DFT results

| Crystal | Case | Theory | Remark | E$_{seg}$ at the most stable segregation site, relative to a substitutional site in bulk RuAl (negative if bound) [eV] |
|---|---|---|---|---|
| P occupying Ru sites at the coincidence-lattice interface of RuAl(110) against N-terminated TiN(111) | one solute atom per 1.64 nm², with TiN strained 1.7% and -1.2% to fit a 13:21 surface-cell match at 11.3° rotation | r²SCAN | not checked against measurements; an idealized interface, with no sites tried inside the TiN | -1.28 |
| Ti substituting for Ru at the coincidence interface of RuAl(110) with Si-terminated 3C-SiC(111) | one solute atom per 1.64 nm², matched at 13:20 surface cells, rotated by 16.1°, SiC strained by 0.8% and -1.3% | RPBE | not checked against measurements; an idealized interface, with no sites tried inside the SiC | -0.46 |
| Ag substituting for Ru at the Σ3 (111)[1$\bar{1}$0] symmetric tilt grain boundary in RuAl with the CsCl structure | solute concentration at the boundary of 1 atom/0.62 nm² | r²SCAN | not checked against measurements | 0.30 |
| Cl replacing Al at the coincidence interface of RuAl(110) with O-terminated α-quartz SiO$_2$(0001) | one solute atom per 1.26 nm², with SiO$_2$ strained 1.1% and -1% to fit a 10:6 surface-cell match at 0° rotation | RPBE | not checked against measurements; an idealized interface, with no sites tried inside the SiO2; the partner has distorted; the host has moments that may be an artifact; the interface was relaxed in a higher electronic state; the solute relaxes over 1 Å off that site | -4.14 |